First-principles data

formula; space group; theory; result; observed
monoclinic IrCa3O6; No. 14; r2SCAN meta-GGA; "energy above the convex hull 0.0 meV atom⁻¹; atomization energy per atom 5.40 eV/atom; mass per unit volume 5.31 g/cm³; ΔEf with SOC -2.371 eV/atom"; -
rhombohedral Fe2SiO4 (iron orthosilicate); No. 148; r2SCAN+U; "energy above the convex hull 16 meV atom⁻¹; mass per unit volume 4.82 g/cm³"; Fe2SiO4 (fayalite, orthorhombic, Pnma): density = 4.3 g/cm³
rhombohedral ZrHf3S8; No. 166; r2SCAN+rVV10; "energy above the convex hull 8 meV atom⁻¹; atomization energy per atom 6.02 eV/atom; mass per unit volume 5.31 g/cm³; ΔEf with SOC -1.794 eV/atom"; -
hexagonal SiO2 (silica); No. 182; r2SCAN meta-GGA; "energy above the convex hull 13 meV atom⁻¹; atomization energy per atom 6.46 eV/atom; mass per unit volume 2.12 g/cm³"; SiO2 (phase not stated): cohesive energy = 6.41 eV per atom, density = 2.65 g/cm³ (crystalline)
AgCrTiS4; I212121; r2SCAN meta-GGA; "energy above the convex hull 4 meV atom⁻¹; atomization energy per atom 4.33 eV/atom; mass per unit volume 4.14 g/cm³"; -
trigonal MgEu2H6; No. 164; r2SCAN meta-GGA; "energy above the convex hull 7 meV atom⁻¹; atomization energy per atom 2.78 eV/atom; mass per unit volume 5.44 g/cm³"; -
SiAsS; P-1; r2SCAN+rVV10; "energy above the convex hull 67 meV atom⁻¹; atomization energy per atom 4.01 eV/atom; mass per unit volume 3.22 g/cm³"; -
Tl3NbSe4; I-43m; r2SCAN+rVV10; "energy above the convex hull 0.0 meV atom⁻¹; atomization energy per atom 3.76 eV/atom; mass per unit volume 6.99 g/cm³; ΔEf with SOC -0.624 eV/atom"; -